Calculated properties

Crystal; Symmetry; Case; Method; Result
Sr2ZrPt3Sb4; P-4m2; -2.4% biaxial strain in the (001) plane; TM; "density of states within about 0.2 eV of the Fermi level 0.462 states/eV per atom; mean in-plane stress, positive in tension -2.474 GPa"
La4PTe3; I4/mmm; -; r²SCAN; "density of states within about 0.2 eV of the Fermi level 0.538 states/eV per atom; energy relative to the Cmmm structure 44.01 meV/atom"